First-principles data

Crystal; Space group; Case; Method; Result
CdPbBr2I2; C2/m; nanosheet, 2 monolayers; DFT (LDA); electron affinity (EA) 4.20 eV
Nb6Pd3S16Br2; P1; dopant pair: middle; OFR2; mean density of states in a window of roughly ±0.4 eV centred on E_F 0.227 states/eV per atom
RhMg2Ca; Cmcm; neutral vacant Rh site, 32-atom host supercell; DFT (r2SCAN); mean density of states in a window of roughly ±0.4 eV centred on E_F 0.474 states/eV per atom
N2SI2; P21/c; sheet, 2 layers; rev-vdW-DF2; m_h* (harmonic average over directions) 0.738 m_0
Ta2PbSrO7; C2; -; PBE0; calculated band gap 4.91 eV
RhIr2Sc4(0001) surface; R-3m; 21.9 Å slab; DFT (LDA); mean density of states in a window of roughly ±0.2 eV centred on E_F 0.534 states/eV per atom
AlBNP(11-20) surface; P3m1; 9.5 Å slab; BEEF-vdW; E_vac − E_VBM 5.31 eV
alpha-PdTi(100) surface; -; 6.8 Å slab; PET-OMat-S (machine-learned potential); surface energy 1.62 J m⁻²